First-principles data

Within r²SCAN, a neutral Al vacancy (site 4 of 4) in InAl2As3 [P3m1] (36-atom cell) (remark: doubtful: the moment doesn't fit the electron count, so bands are partly filled on this k-mesh) is found to have a net spin moment of the cell of 0.876 μB and a largest spin moment on one atom of 0.087 μB.